Computed values

compound; space group; case; method; remark; mean Fermi velocity [×10⁵ m/s]
Zr3Cu2Zn; Fd-3m; r2SCAN structure; r²SCAN; -; 2.05
LaRh6Ge4; P-6m2, No. 187; relaxed using the r2SCAN functional; HSE06; -; 5.48
BaAl2Si2; Cmcm; r2SCAN structure, axes a < c < b; PBEsol; -; 5.62
Tl; P63/mmc; r2SCAN structure; HSE06; -; 14.4
LiBi; P4/mmm; r2SCAN structure; PBEsol; -; 14.4
Lu3Os; Pnma, No. 62; structure optimized with r2SCAN, axes chosen so that b > a > c; r²SCAN; -; 2.84
C11b tungsten silicide; -; relaxed using the r2SCAN functional; r2SCAN + SOC; -; 7.62
orthorhombic Y3Ge5; -; r2SCAN cell and atomic positions, with b > c > a; PBEsol; -; 4.19
B20 RhGe; P213; r2SCAN structure; r2SCAN + SOC; -; 3.50
CaPdSi; P21/c, No. 14; geometry optimized at the r²SCAN level, axis convention b < a < c; r²SCAN; -; 4.50
Ti3Pd5; P4/mmm, No. 123; relaxed using the r2SCAN functional; LAK; the lattice has imaginary phonons at 295 K in one or more functionals; 4.09
NbGe2; P6222; r2SCAN structure; HSE06; -; 4.77
Li2Ga; Cmcm, No. 63; structure optimized with r2SCAN, axes chosen so that b > a > c; PBEsol; -; 8.81
Pt3Ga; P4/mbm, No. 127; relaxed using the r2SCAN functional; LAK; -; 4.05
C14 Laves phase KAu2; P63/mmc, No. 194; relaxed using the r2SCAN functional; LAK; -; 10.0
LuNiAl2; Cmcm; r2SCAN structure, axes a < c < b; LAK; -; 6.04
Mg2Rh; I4/mmm, No. 139; relaxed using the r2SCAN functional; PBEsol; -; 7.79
CsCl-type ScRu; -; relaxed using the r2SCAN functional; LAK; -; 7.81
La3MgBi5; P63/mcm, No. 193; relaxed using the r2SCAN functional; HSE06; without dispersion, so weakly bound layers or chains may lie too far apart; 4.87
half-Heusler MgNiSb; F-43m, No. 216; relaxed using the r2SCAN functional; HSE06; -; 9.25
Hf5CuSb3; P63/mcm, No. 193; relaxed using the r2SCAN functional; r2SCAN + SOC; -; 3.91
HfPtGa; P-62c, No. 190; relaxed using the r2SCAN functional; r²SCAN; -; 2.76
HfMoGe; Pnma; r2SCAN structure, axes b < a < c; PBEsol; -; 4.02
YCuP2; P4/nmm, No. 129; relaxed using the r2SCAN functional; PBEsol; -; 10.0